First-principles data

Formula, Space group, System, Functional, Remark, Calculated band gap [eV], experimental value
SnPbS₂, -, "freestanding sheet, +1.5% equibiaxial in-plane strain", WC, -, 1.48, -
W₂HfS₃Se₃, -, "freestanding sheet, +1% equibiaxial in-plane strain", LDA, -, 0.25, -
orthorhombic SnMg₂S₄, #62, [010] axis strained uniaxially by +1.2%, HSE06@PBE, -, 3.08, "unstrained SnMg2S4 (orthorhombic, Pnma): band gap = 2.05 eV (approximate)"
tetragonal MoGeSi, #107, -, LDA (VWN), -, 0.00, -
cubic Cd₄Te₃Se, #215, -, revTPSS, -, 0.75, -
orthorhombic In₃B₂AlSb₆, #21, -, PBEsol, -, 0.00, -
TiNb, Cmmm, +1% biaxial strain in the (010) plane, PBEsol, -, 0.00, -
rhombohedral AlPtMo₃Nb₃, #146, [0001] axis strained uniaxially by -2%, RPBE+SOC, -, 0.00, -
LiVF3, R-3, -, PBE+U, -, 4.09, -
WMoS2Te2, Pm, +0.8% uniaxial strain along [010], PBE+D3(BJ), -, 0.00, -
GaAl2Sb3, Cm, Cm order, r2SCAN0, -, 2.09, -
ZrO2, Pca21, -3.6% biaxial strain in the (100) plane, HSE06@PBE, -, 5.67, ZrO2 (phase not stated): band gap = 5.8 eV (gate oxide)
MoWS₄, -, "freestanding sheet, uniaxial strain of +6% in the sheet plane, transverse to the shortest primitive vector", GLLB-SC, -, 1.90, -
orthorhombic NbTaP₂, #44, -, PBE, -, 0.00, -
beta-magnesium arsenide, -, +1% isotropic strain within the (10-10) plane, HSE06@PBE, "doubtful: the k-points may have missed a band edge, or a crossing of bands", 1.47, "unstrained Mg3As2 (cubic, Ia-3): band gap = 2.6 eV"
Sc2AlN3, P-3m1, -, PBE, -, 0.20, -